{"compound": "gas-phase oxidative addition Rh(EtCp)(CO) + Si2H6 → Rh(EtCp)(SiH3)2(CO)", "method": "ωB97X-D3(BJ)", "Hirshfeld charge on the Rh in the first reactant [e]": 0.21, "Si-Si distance (reacting bond in the second reactant) [Å]": 2.33, "Si-Si Mayer bond order (reacting bond in the second reactant)": 0.95, "Hirshfeld charge on the Si at the reaction site in the second reactant [e]": 0.2}
{"compound": "gas-phase reaction of Rh(CH2CHCH2)(CO) with Si2H6 giving the oxidative-addition product Rh(CH2CHCH2)(SiH3)2(CO)", "method": "ωB97X-D3(BJ)", "Hirshfeld charge on the Rh in the first reactant [e]": 0.19, "Si-Si distance (reacting bond in the second reactant) [Å]": 2.33, "Si-Si Mayer bond order (reacting bond in the second reactant)": 0.95, "Hirshfeld charge on the Si at the reaction site in the second reactant [e]": 0.2}